{"formula": "gas-phase dissociation SeH(NH2)⁻ (in loosely held pieces) → SeH + NH2⁻", "xc": "ωB97M-V//ωB97X-D3(BJ)", "remark": "not checked against measurements", "0 K dissociation energy [eV]": 1.79}
{"formula": "amorphous InGaZnO4 of low density (4.75 g/cm³)", "case": "In atom (bonded to 4 O; to 5 O without the defect; 2.65 Å from the defect) at an O vacancy holding one H (charge +1; as H on metal; the missing O was bonded to 2 In, 1 Ga and 1 Zn; nearest metals Zn at 2.1 Å, Ga at 2.2 Å, In at 2.6 Å, In at 2.7 Å and Ga at 3.3 Å)", "xc": "r2SCAN", "remark": "not checked against measurements; a learned potential made the glass; without the cell's charged background, about 0.2 eV higher per unit of positive charge; with the core hole its sign may differ", "initial-state In 1s core-level shift (CLS) from the mean In binding energy in the defect-free film [eV]": 0.55, "In 1s binding energy shift in the initial-state approximation, relative to the same atom without the defect [eV]": 0.57}
{"formula": "Al5Mo", "sg": "R-3c", "case": "Mo on Al's site paired with interstitial Al, lowest such form found", "xc": "RPBE + dilute-defect thermodynamics with r²SCAN vibrations", "remark": "not checked against measurements", "log10 of the equilibrium defect concentration per lattice site at 400 °C in the stoichiometric crystal": -39.9, "log10 of the equilibrium defect site fraction (per lattice site) at 400 °C, 0.2 at.% Al excess": -42.7, "log10 of the equilibrium defect site fraction (per lattice site) at 400 °C, 0.2 at.% Mo excess": -30.0}
{"formula": "the gas-phase reaction BH3(AsH3) → BH3 + AsH3", "xc": "ωB97M-V//PBE0-D3(BJ)", "remark": "this method missed its lab check", "bond dissociation enthalpy, ΔH_298 [kJ/mol]": 62.9, "reaction free energy at 298 K and 1 bar [kJ/mol]": 22, "reaction free energy at 500 K and 1 bar [kJ/mol]": -5, "reaction free energy at 700 K and 1 bar [kJ/mol]": -31}
{"formula": "wurtzite GaN with 33.3% Sc on the cation sublattice", "case": "(0001) film, 0% epitaxial strain, one Ga32Sc16N48 SQS supercell, single-domain state", "xc": "r²SCAN+rVV10", "remark": "not checked against measurements", "e33 piezoelectric coefficient [C/m2]": 1.75, "e31 piezoelectric coefficient [C/m2]": -0.56, "e15 piezoelectric coefficient [C/m2]": -0.26, "thin-film piezoelectric stress constant e31,f (clamped) [C/m2]": -1.50}
{"formula": "2H-AlN", "case": "N_Al defect, charge 0, Cs symmetry, atom: the defect's N, with 3 N as neighbours", "xc": "HSE06 at r²SCAN's lattice", "highest local vibrational mode (LVM) frequency with only this atom allowed to move [1/cm]": 706}
{"formula": "elementary step Si2H6* → SiH3SiH2* + H* on Cl-covered Rh(111) with 4.0 preadsorbed Cl atoms per nm²", "case": "simulation cell of 1.01 nm² in the surface plane", "xc": "harmonic transition-state theory on rev-vdW-DF2", "remark": "this method missed its lab check on clean surfaces' barriers; it may split as it lands; the saddle is mainly another motion than the bond's breaking", "log₁₀ of the forward rate constant k_f (s⁻¹) at 200 °C": 11.4, "log₁₀ of the forward rate constant k_f (s⁻¹) at 300 °C": 11.5, "log₁₀ of the forward rate constant k_f (s⁻¹) at 400 °C": 11.5}
{"formula": "gas-phase reaction La(OEt)3 → La(OEt)2 + OEt", "xc": "PBE0-D3(BJ)", "remark": "not checked against measurements", "bond dissociation enthalpy, ΔH_298 [kJ/mol]": 423.4, "ΔrS(298 K, 1 bar) [J/(mol K)]": 164}